Mg6In5Sn [Immm] / DFT-r2SCAN / states at the Fermi level 0.37 per eV per atom
La2Co2O7 [I-4] / r2SCAN+U / mean Bader charge (La) 2.15 e / mean Bader charge (Co) 1.76 e / mean Bader charge (O) -1.12 e
C9H14ClNO4 [P-1] / r2SCAN+rVV10 / elastic constant (C45) 0.7 GPa / elastic constant (C46) 1.0 GPa / elastic constant (C56) -0.4 GPa
TlYFeCl6 [C2] / r2SCAN+U+rVV10 / energy of formation -1.81 eV per atom
K4GeO3(NH2)2 [P21/c] / r2SCAN shifted to the HSE06 gap / refractive index at 589 nm (perpendicular to the bc plane) 1.63 / refractive index at 589 nm (along b) 1.63 / refractive index at 589 nm (along c) 1.65
strontium germanate [P2_1/c] / r2SCAN shifted to the HSE06 gap / onset of direct absorption at 1 per μm 5.37 eV / calculated onset above band gap 0.16 eV / onset of direct absorption at 10 per μm 6.38 eV / direct absorption at 589 nm 0.00 per μm / efficiency of an ideal solar cell 0.5 μm thick by direct absorption 0.0 %
Mg3Pt4Al [P4/mmm] / DFT-r2SCAN / colour CIELAB (L*) 80 / colour CIELAB (a*) 4 / colour CIELAB (b*) 2 / colour CIELAB (C*) 4
Hf4MoAu3 [P4/mmm] / DFT-r2SCAN / electrons per atom (filled shells, Hf 5d) 3.0 / band centre from the Fermi level (filled shells, Hf 5d) -2.38 eV / electrons per atom (filled shells, Mo 4d) 5.5 / band centre from the Fermi level (filled shells, Mo 4d) -1.65 eV / electrons per atom (filled shells, Au 5d) 9.5 / band centre from the Fermi level (filled shells, Au 5d) -5.44 eV
ZrAuAl [P-62m] / DFT-r2SCAN / absorption of a small sphere in water (400 to 700 nm) 13 μm²/μm³ / absorption of a small sphere in water (700 to 1350 nm) 4.0 μm²/μm³
YHf2Ga2 [P4/mbm] / DFT-r2SCAN / plasma frequency 4.15 eV / rms Fermi velocity 4.31 ×10⁵ m/s / resistivity times mean free path 12.9 ×10⁻¹⁶ Ω m² / lowest plasma frequency 3.18 eV / highest plasma frequency 5.60 eV / resistivity times mean free path along best axis 7.90 ×10⁻¹⁶ Ω m²
CrPd4Au2 [P1] / DFT-r2SCAN / energy of formation -0.12 eV per atom
orthorhombic rhenium hexafluoride / r2SCAN+rVV10 / electron density of states mass 9.7 m_e / effective density of conduction states at 300 K 7.6e+20 per cm³ / distance to the next conduction band of its spin 0.00 eV / distance to the conduction bottom of the other spin 0.37 eV / hole mass 24 m_e / hole density of states mass 12 m_e